Computed values

## gas-phase ligand exchange Cu(P(CH3)3)(acac) + SiH2Cl2 → Cu(P(CH3)3)Cl + SiH2ClOC(CH3)(CHC(CH3)(O)), acac: acetylacetonate
ωB97X-D3(BJ) results
Cu-Cl distance (new bond in the first product): 2.11 Å
Cu-Cl Mayer bond order (new bond in the first product): 0.97
Hirshfeld charge on the Cu in the first product: 0.21 e
Si-O distance (new bond in the second product): 1.72 Å
Si-O Mayer bond order (new bond in the second product): 1.38
Hirshfeld charge on the Si in the second product: 0.35 e